DFT results

crystal	functional	remark	result
CsCl-type TbMg(100)/cubic IrP3(100) interface	r2SCAN+rVV10 with HSE06 band edges	this method failed a lab check: a barrier's change between two metals on one substrate; 4f levels left out	electron barrier 1.15 eV; hole barrier -0.456 eV
hexagonal Re(10-10)/tetragonal La2O2Te(103) interface	r2SCAN+rVV10 with HSE06 band edges	this method failed a lab check: a barrier's change between two metals on one substrate	electron barrier 1.24 eV; hole barrier 1.38 eV
Ta(111)–ML antimonene interface	r2SCAN+rVV10 with HSE06 band edges	the sheet didn't stay whole; this method failed a lab check: a barrier's change between two contacts, against spectra	electron barrier 1.13 eV; hole barrier 0.336 eV
fcc Cu(100)/orthorhombic Ca2Si(001) interface	r2SCAN+rVV10 with HSE06 band edges	this method failed a lab check: a barrier's change between two metals on one substrate	electron barrier 0.406 eV; hole barrier 0.270 eV
Ni2Si on InAlP2(001)	r2SCAN with HSE06 band edges	this method failed a lab check: a barrier's change between two contacts on one III–V crystal; this method failed a lab check: a barrier's change between two nitrides or other such compounds on Si or Ge	electron barrier 1.19 eV; hole barrier 1.04 eV
α-Al(100)/cubic Th3P4(100) interface	r2SCAN+rVV10 with HSE06 band edges	this method failed a lab check: a barrier's change between two metals on one substrate	electron barrier -0.136 eV; hole barrier 0.682 eV
film of TaN on CdS(000-1)	r2SCAN with HSE06 band edges	this method failed a lab check: a barrier's change between two contacts on one III–V crystal; this method failed a lab check: a barrier's change between two nitrides or other such compounds on Si or Ge	electron barrier -0.107 eV; hole barrier 2.27 eV
TiN(110)–ML SnSe interface	r2SCAN+rVV10 with HSE06 band edges	the sheet didn't stay whole; this method failed a lab check: a barrier's change between two contacts, against spectra	electron barrier 0.714 eV; hole barrier 0.832 eV
cubic YP(100)/cubic CdTe(100) interface	r2SCAN+rVV10 with HSE06 band edges	this method failed a lab check: a barrier's change between two metals on one substrate	electron barrier 0.787 eV; hole barrier 0.504 eV
Fm-3m Pb(111) on Fm-3m MnO(100)	r2SCAN+rVV10 with HSE06 band edges	this method failed a lab check: a barrier's change between two metals on one substrate	electron barrier 1.24 eV; hole barrier 1.76 eV
Ni(111)–Nb2O5(111) interface	r2SCAN+rVV10 with HSE06 band edges	-	electron barrier 0.604 eV
RuO2 on BAs(001)	r2SCAN with HSE06 band edges	this method failed a lab check: a barrier's change between two contacts on one III–V crystal; this method failed a lab check: a barrier's change between two nitrides or other such compounds on Si or Ge	electron barrier 1.69 eV; hole barrier 0.0672 eV
Fm-3m Ag(111) on Pnma SrCO3(001), fit 2	r2SCAN+rVV10 with HSE06 band edges	this method failed a lab check: a barrier's change between two metals on one substrate	electron barrier 3.70 eV; hole barrier 2.70 eV
film of LaSi on GaP(110)	r2SCAN with HSE06 band edges	this method failed a lab check: a barrier's change between two contacts on one III–V crystal; this method failed a lab check: a barrier's change between two nitrides or other such compounds on Si or Ge	electron barrier 1.26 eV; hole barrier 0.972 eV
cubic TiN(100)/orthorhombic SiS2(110) interface	r2SCAN+rVV10 with HSE06 band edges	this method failed a lab check: a barrier's change between two metals on one substrate	electron barrier 0.328 eV; hole barrier 3.55 eV
film of EuSi2 on GaSb(110)	r2SCAN with HSE06 band edges	this method failed a lab check: a barrier's change between two contacts on one III–V crystal; this method failed a lab check: a barrier's change between two nitrides or other such compounds on Si or Ge	electron barrier 0.391 eV; hole barrier 0.147 eV
TaN(10-11) [P-6m2]/cubic ZnAl2O4(110) interface, coincidence cell 2	r2SCAN+rVV10 with HSE06 band edges	this method failed a lab check: a barrier's change between two metals on one substrate	electron barrier 2.12 eV; hole barrier 3.92 eV
body-centered cubic Nb(110)/monoclinic ZrO2(110) interface, coincidence cell 2	r2SCAN+rVV10 with HSE06 band edges	this method failed a lab check: a barrier's change between two metals on one substrate	electron barrier 1.05 eV; hole barrier 4.15 eV
Im-3m Ta(110) on Pm-3m Ca3PN(110)	r2SCAN+rVV10 with HSE06 band edges	this method failed a lab check: a barrier's change between two metals on one substrate	electron barrier 0.233 eV; hole barrier 1.39 eV
α-W(100)/MoSi2-type OsAl2(001) interface	r2SCAN+rVV10 with HSE06 band edges	this method failed a lab check: a barrier's change between two metals on one substrate	electron barrier 0.752 eV; hole barrier 0.283 eV
α-Al(100)/cubic Y3Al5O12(100) interface	r2SCAN+rVV10 with HSE06 band edges	this method failed a lab check: a barrier's change between two metals on one substrate	electron barrier 1.50 eV; hole barrier 4.74 eV
face-centered cubic Pt(110)/hexagonal TlInS2(10-12) interface, coincidence cell 2	r2SCAN+rVV10 with HSE06 band edges	this method failed a lab check: a barrier's change between two metals on one substrate	electron barrier -0.132 eV; hole barrier 0.916 eV
film of Au on CdZnTe2(110)	r2SCAN with HSE06 band edges	this method failed a lab check: a barrier's change between two contacts on one III–V crystal; this method failed a lab check: a barrier's change between two nitrides or other such compounds on Si or Ge	electron barrier 0.692 eV; hole barrier 0.785 eV
Ag(111)–ZnAl2O4(001) interface	r2SCAN+rVV10 with HSE06 band edges	-	electron barrier 2.48 eV